Calculated properties

Compound & Symmetry & Case & Functional & Remark & Result \\
\hline
Au2Nb2Ti & I4/mmm & - & PBEsol & - & ΔE_f -0.15 eV atom⁻¹ \\
Al5N6Sc & P3m1 & - & r2SCANh & - & calculated band gap 4.16 eV \\
HgPbS2 & P3m1 & - & LDA & - & ΔE_f -0.29 eV atom⁻¹ \\
Li3H2F & Immm & - & r2SCAN & - & static ε_r 10.5 \\
As2Au2Ca & I4/mmm & - & r2SCAN+SOC & - & mean density of states in a window of roughly ±0.2 eV centred on E_F 0.306 states/eV per atom \\
CuIn4IrSr2 & Amm2 & - & LDA & - & calculated band gap 0.00 eV \\
Be3RuTi4 & Im-3m & - & PET-OMAD-S (machine-learned potential) & - & ΔE_f -0.25 eV atom⁻¹ \\
Cu2Mg2Sr & Fmmm & - & r2SCAN & - & mean density of states in a window of roughly ±0.4 eV centred on E_F 0.500 states/eV per atom; highest phonon frequency at q = 0 for the cell used in the calculation 262.8 cm-1 \\
Li3Pb & Fm-3m & external pressure of 3 GPa & LDA & - & min. optical phonon freq. at Γ (imag. as negative) 234.1 cm-1 \\
I6K2RbSc & R3 & - & SevenNet-l3i5 (machine-learned potential) & - & volume 50.1 Å³/atom \\
SnPt3S4Se2Te2 & P1 & - & r2SCAN+D3(BJ) & - & highest phonon frequency at q = 0 for the cell used in the calculation 303.4 cm-1; energy of mixing ΔE_mix (reference states: Pt2S2SeTe and Sn2S2SeTe, both in space group Cm) -24.29 meV/atom \\
Au2CdSn & Pm & - & SevenNet-l3i5 (machine-learned potential) & doubtful: it relaxed to a cell whose proportions differ from the given one's by over 8% & bulk modulus B 58 GPa \\
K2V2Br5Cl & Amm2 & - & HSE06 & not the ground state & volume 30.4 Å³/atom \\
Au3F2H4Na3 & Cm & - & r2SCAN & doubtful & harmonic mean of the directional hole effective masses 2.833 m0 \\
Hf2V3Mn & R-3m & - & PBEsol & - & C33 253.5 GPa; C44 45.07 GPa; ν_H 0.378; polycrystalline P-wave velocity 4.814 km s⁻¹; transverse elastic wave velocity in the polycrystal 2.132 km s⁻¹; elastic Debye temperature θ_D 289.7 K \\
RuTi2Zr & P4mm & - & PET-OMAD-S (machine-learned potential) & - & Voigt–Reuss–Hill shear modulus 52.07 GPa; E_VRH 137.4 GPa; C11 228.2 GPa; C12 78.99 GPa; C13 91.63 GPa; C33 169.7 GPa \\